Calculated properties

HSE06 predicts that Rb2SnO3 (space group Cmc21) has a computed band-gap energy of 3.85 eV.